## Na3BN2 (P21/c)
r2SCAN results
magnetic moment per atom: 0.00 μB per atom

## Ge3Se4 (C2/m)
r²SCAN+rVV10 results
magnetic moment per atom: 0.00 μB per atom

## K2AuP (Cmcm)
r²SCAN+rVV10 results
incompressibility: 28 GPa

## Sc2Mn3Cu9As7 (P-6), (12-30) surface
r2SCAN results
surface energy γ: 0.97 J m-2

## BeGeN2 (Pna21), (320) face
r²SCAN+rVV10 results
remark: may be polar
surface energy γ: 2.60 J m-2

## rock salt hafnium nitride (Fm-3m), substrate: MgO(001)
r2SCAN results
misfit strain for the best simple lattice match to MgO(001): 7.1 %
in-plane strain for the best match to the MgO(001) substrate without symmetry breaking: 7.1 %
misfit strain for the best simple symmetry-preserving match to MgO(001): 7.1 %
minimum coincidence cell area A_min on MgO(001) for misfit up to 2%: 80 Å²

## silicon dicarbodiimide (Pn-3m), (111) face
r2SCAN results
VBM depth below vacuum: 4.70 eV

## Ta6Co16Ge7 (Fm-3m), (311) surface
r2SCAN results
surface energy γ: 2.39 J m-2

## Zn4O3S (I-42m)
evGW0 from r²SCAN results
minimum direct band gap (evGW0): 2.89 eV

## La12Co6Pb (Im-3)
r2SCAN results
magnetic moment per atom: 0.03 μB per atom

## Tb3Ni6Sn5 (Immm)
r²SCAN+DMFT at 600 K with a fixed double counting results
remark: 4f levels left out
smaller of the magnetic-ion shares of the valence and conduction band edge states in DMFT, taken as 0 when no gap exists or a wide band sets it: 0.00 %

## CeCrB4 (Pbam)
r2SCAN results
average volume per atom: 10.3 A^3/atom

## ordered Hg0.5Zn0.5Se (R3m)
r²SCAN+rVV10 results
incompressibility: 59 GPa

## Cu2MgGeTe4 (I-42m), (001) face
r2SCAN results
VBM depth below vacuum: 4.90 eV

## Sr2NiRh (P21/m)
r2SCAN results
magnetic moment per atom: 0.00 μB per atom

## Na2SnBr4 (Cmmm)
r²SCAN+rVV10 results
magnetic moment per atom: 0.00 μB per atom